We ran optB88-vdW//rev-vdW-DF2 on the reaction SiF* + H* → HF* + Si* on Mo(111) (remark: not checked against measurements) and found that its reaction energy E_rxn, non-interacting separate adsorbates is 1.09 eV.
When the reaction CH3CHCHCH2* → CH2CHCHCH2* + H* on Ru(10-15) is calculated with RPBE//rev-vdW-DF2 (remark: not checked against measurements), the reaction energy E_rxn, non-interacting separate adsorbates is -0.44 eV.
We ran RPBE//r²SCAN+rVV10 on the etch step (*N)3Si(NH2) + H2O(g) → (*N)2Si(NH2)(OH) + *NH (H2O breaking the Si-N back bond) on a-Si₃N₄ (NH₂ areal density = 4.3 nm⁻², NH areal density = 4.3 nm⁻²) (reacting Si initially has N nearest neighbors at 1.72, 1.75, 1.77 and 1.77 Å and loses its bond to the one at 1.77 Å, 1.16 nm² cell) (remark: not checked against measurements; its edge-sharing tetrahedra may be unusually reactive; one patch of a glass that a learned potential made; one site of one small amorphous model; the surface is metastable, as it has a lower form) and found that its reaction energy from separated reactants to product is 1.35 eV.
When the reaction O-H* + B2H6 → O-B2H5* + H2 on dried amorphous SiO2, with strained, exposed Si and 1.4 free OH per nm² (1.45 nm² cell) is calculated with HSE06-D3(BJ)//r²SCAN+rVV10 (remark: not checked against measurements; one patch of a glass that a learned potential made; other bonds change too; the slab has a lower form), the reaction energy from the separated reactants to the separated products is -0.48 eV.
When the reaction OH* + H2 → H* + H2O on TiN(111), with a full layer of O in the places of the next N, and H on one O in three (0.93 nm² cell) is calculated with RPBE//r²SCAN+rVV10 (remark: not checked against measurements), the reaction energy to the adsorbed products, relative to the separated reactants is 0.83 eV, the reaction energy from the separated reactants to the separated products is 1.09 eV and the energy required to desorb the gaseous product is 0.25 eV.
We ran r²SCAN+rVV10//rev-vdW-DF2 on the reaction RhCl(PF₃)₂* + Zn* → Rh(PF₃)₂* + ZnCl* on the Rh(111) surface (remark: this method puts whole depositions too far uphill; the slab's lower magnetic state isn't used) and found that its reaction energy E_rxn, non-interacting separate adsorbates is 0.25 eV.
We ran r²SCAN+rVV10//rev-vdW-DF2 on the reaction of adsorbed N,N'-dimethylacetamidinate with adsorbed H₂O to give adsorbed N,N'-dimethylacetamidine and adsorbed OH on Ni(111) (HMe-amd: N,N'-dimethylacetamidine, Me-amd: N,N'-dimethylacetamidinate) (remark: not checked against measurements) and found that its reaction energy E_rxn, non-interacting separate adsorbates is -0.28 eV.
We ran r²SCAN+rVV10 on the reaction Ru(acac)2(CO)2 → Ru(acac)(CO)2* + acac* (Ru(acac)2(CO)2 = bis(acetylacetonato)dicarbonylruthenium) on W(110) (clean surface) (slab cell with a surface area of 1.48 nm²) (remark: not checked against measurements) and found that its reaction energy to the adsorbed products, relative to the separated reactants is -6.06 eV.
When AlH(CH₃)₂Br* + TaBr₄* → Al(CH₃)₂Br* + TaHBr₄* on Al₃Ta(110) (Al termination) is calculated with optB88-vdW//rev-vdW-DF2 (remark: this method puts whole depositions too far uphill), the reaction energy E_rxn, non-interacting separate adsorbates is 0.16 eV.
We ran optB88-vdW//rev-vdW-DF2 on dissociation of adsorbed SiI₂N(CH₃)₂ into SiIN(CH₃)₂* and I* on Si-terminated Mo₃Si(110) (remark: not checked against measurements) and found that its reaction energy E_rxn, non-interacting separate adsorbates is -0.07 eV.
When the reaction Ir(EtCp)(chd)* + O* → Ir(cyclo[CH2CHCHCHCHCH])(EtCp)* + OH* on Ir(211) (chd: 1,3-cyclohexadiene) is calculated with r²SCAN+rVV10//rev-vdW-DF2 (remark: this method puts whole depositions too far uphill), the reaction energy E_rxn, non-interacting separate adsorbates is -1.18 eV.
When the dissociation step *O₂ → 2 *O on the (111) facet of NiSi terminated by both Ni and Si is calculated with RPBE//rev-vdW-DF2 (remark: not checked against measurements), the reaction energy E_rxn, non-interacting separate adsorbates is -4.02 eV.